r2SCAN+DMFT at 600 K with no U on the anions, paramagnetic, at long wavelengths predicts that PtVO₄ (space group I4₁md) has a n(ω→0) from DMFT of 3.701. r2SCAN+DMFT at 600 K with no U on the anions, paramagnetic, at long wavelengths gives K2NiF4-type Sr₂MnO₄ a n(ω→0) from DMFT of 2.36. PBEsol+DMFT at 600 K with no U on the anions, paramagnetic, at long wavelengths gives BaDy2CoO5 (space group Immm) a n(ω→0) from DMFT of 2.181. PBEsol+DMFT at 600 K with U = 10 eV and no U on the anions, paramagnetic, at long wavelengths predicts that distorted infinite-layer CaFeO₂ (u: 10.0, double counting: following, bands: pbesol, kelvin: 600, wavelength: 633) has a n(ω→0) from DMFT of 2.082. PBEsol+DMFT at 600 K with no U on the anions, paramagnetic, at long wavelengths predicts that barium cobalt arsenate (space group R3̄) has a n(ω→0) from DMFT of 1.945. r2SCAN+DMFT at 600 K with no U on the anions, paramagnetic, at long wavelengths gives BiNiO(AsO₄) (space group P1̄) a n(ω→0) from DMFT of 2.16. r2SCAN+DMFT at 600 K with no U on the anions, paramagnetic, at long wavelengths gives tetragonal strontium nickel molybdate a n(ω→0) from DMFT of 2.349.